{"compound": "Al(CH3CH(CH2)CH3)2(EtCp)(ads) → Al(CH3CH(CH2)CH3)2(ads) + EtCp(ads) on RuAl(110) with mixed Al/Ru termination", "method": "r2SCAN+rVV10//rev-vdW-DF2", "remark": "this method puts whole depositions too far uphill; an adsorbate's ring lies on the surface, and has nearly left its metal; the slab's lower magnetic state isn't used", "reaction energy (each species adsorbed separately) [eV]": -0.38}
{"compound": "reaction Ni(tmeda)Cl2* + AlCl3* → Ni(tmeda)Cl* + AlCl4* on Al-terminated Ni2Al3(10-11)", "system": "tmeda: tetramethylethylenediamine", "method": "r2SCAN+rVV10//rev-vdW-DF2", "remark": "this method puts whole depositions too far uphill", "reaction energy (each species adsorbed separately) [eV]": 0.15}
{"compound": "elementary step SiFI3* → SiI3* + F* on Si-terminated MoSi2(10-11) (hexagonal phase)", "method": "RPBE//rev-vdW-DF2", "remark": "not checked against measurements; the surface itself rearranges; an adsorbate has partly split", "reaction energy (each species adsorbed separately) [eV]": -0.35}
{"compound": "hydroxylated bixbyite In2O3(111) with 3.4 bridging OH/nm²", "system": "reaction O-H* + O-InMe(dmp)* → (O)2In(dmp)* + CH4 (later ligand exchange; following O-H* + InMe2(dmp) → O-InMe(dmp)* + CH4; the grafted In is bonded to one O and one OH of the surface; dmp = 3-dimethylaminopropyl), periodic surface cell, 1.78 nm²", "method": "HSE06-D3(BJ)//r2SCAN+rVV10", "remark": "not checked against measurements", "reaction energy (to the separated products, at the best site found) [eV]": 0.67}
{"compound": "reaction Ru(dmpd)2* → Ru(dmpd)* + dmpd* on Ru(0001)", "system": "dmpd: 2,4-dimethylpentadienyl", "method": "optB88-vdW//rev-vdW-DF2", "remark": "this method puts whole depositions too far uphill", "reaction energy (each species adsorbed separately) [eV]": -2.71}
{"compound": "CHCCCHCCO(ads) → CHCCCHC(ads) + CO(ads) on Ir(100)", "method": "r2SCAN+rVV10//rev-vdW-DF2", "remark": "not checked against measurements", "reaction energy (each species adsorbed separately) [eV]": -0.49}
{"compound": "reaction AlH(N(CH3)2)* → AlH* + N(CH3)2* on Al/Cu-terminated η2-CuAl(001) (axes b < c < a)", "method": "RPBE//rev-vdW-DF2", "remark": "this method puts whole depositions too far uphill", "reaction energy (each species adsorbed separately) [eV]": 0.29}
{"compound": "bond-breaking step CH3CH2I* → CH2CH2I* + H* on iodine-precovered rhodium (111), 5.0 I nm⁻²", "system": "cell cross-section 1.01 nm^2", "method": "optB88-vdW//rev-vdW-DF2", "remark": "not checked against measurements; an adsorbed state may be short-lived", "reaction energy (each species adsorbed separately) [eV]": 0.71}
{"compound": "H-terminated Ge(111) with one H per top-layer Ge atom", "system": "etch step (*Ge)GeI3 → *GeI + GeI2(g) (GeI2 leaving; once the site has reacted with 2 HI), 1.25 nm^2 surface supercell", "method": "rev-vdW-DF2//r2SCAN+rVV10", "remark": "r2SCAN+rVV10 missed its lab check on desorption", "reaction energy (to the separated products) [eV]": 0.63, "desorption energy of the gaseous product [eV]": 0.52}
{"compound": "the reaction Hf(N(CH3)2)2CpN* + H* → Hf(N(CH3)2)CpN* + HN(CH3)2* on Hf/N-terminated HfN(100)", "method": "RPBE//rev-vdW-DF2", "remark": "this method puts whole depositions too far uphill", "reaction energy (each species adsorbed separately) [eV]": 0.11}
{"compound": "bond scission in SiI3N(C(CH3)(NCH(CH3)2))(CH(CH3)2)* giving iPr-amd* + SiI3* on CoSi2(110) with mixed Co/Si termination", "system": "iPr-amd: N,N'-diisopropylacetamidinate", "method": "RPBE//rev-vdW-DF2", "remark": "not checked against measurements; a lower, chelated state may have been missed", "reaction energy (each species adsorbed separately) [eV]": -1.50}
{"compound": "bare monoclinic HfO2(-111)", "system": "reaction SiCl3* → SiCl2* + Cl* (further dissociation; following Si2Cl6 → SiCl3* + SiCl3*; the grafted Si is bonded to one O of the surface; SiCl3 = trichlorosilyl), periodic surface cell, 1.31 nm²", "method": "ωB97M-V//r2SCAN+rVV10", "remark": "not checked against measurements", "reaction energy [eV]": -0.02, "reaction energy (to the product, at the best site found) [eV]": -0.36}
{"compound": "OH-terminated anatase TiO2(001) with 4.7 terminal OH groups per nm²", "system": "reaction O-H* + TiCp(NMe2)3 → O-Ti(NMe2)3* + CpH (first ligand exchange), periodic surface cell, 1.28 nm²", "method": "rev-vdW-DF2//r2SCAN+rVV10", "remark": "not checked against measurements", "reaction energy (from the separated reactants to the separated products) [eV]": -0.64, "reaction energy (from the separated reactants to the separated products, at the best site found) [eV]": -0.93}
{"compound": "bare (100) facet of NiO", "system": "etch step CF3I(g) → CF3 (near the surface, with no covalent bond to it) + I (on 2 Ni) (CF3I breaking its C-I bond), 1.38 nm^2 surface supercell", "method": "rev-vdW-DF2//r2SCAN+rVV10", "remark": "not checked against measurements; its electronic state is in doubt; no Hubbard U; the product is barely a minimum", "reaction energy (from the separated reactants to the product) [eV]": 0.24}
{"compound": "fluorinated wurtzite ZnO(0001), with 5.6 bridging F per nm²", "system": "etch step *ZnF2 + *O + HF(g) + HF(g) → *ZnF2-F + *O-H + HF(g), where F is shared with Zn and Zn (HF splitting its H-F bond over ZnF2 and O, with a second HF as the proton's relay), 1.08 nm² cell", "method": "rev-vdW-DF2//r2SCAN+rVV10", "remark": "not checked against measurements; other bonds change too; the polar slab has an unscreened field; the product isn't quite the equation's", "reaction energy (from the separated reactants to the separated products) [eV]": -0.58, "reaction energy (from the separated reactants to the adsorbed products, before desorption) [eV]": -1.37, "desorption energy of the gaseous product [eV]": 0.79}
{"compound": "fluorinated β-Ga2O3(010) with 11.6 F/nm²", "system": "ligand transfer F* + AlCl(CH3)2 → CH3* + AlFCl(CH3), which hands CH3 to a top Ga atom (originally bonded to 3 F and 2 O; already with 1 CH3 in place of as many F), 1.37 nm^2 surface supercell", "method": "RPBE//r2SCAN+rVV10", "remark": "not checked against measurements; the ligand ends on another atom; the surface is metastable, as it has a lower form", "reaction energy (from the most strongly bound state found to the separated products) [eV]": 0.43}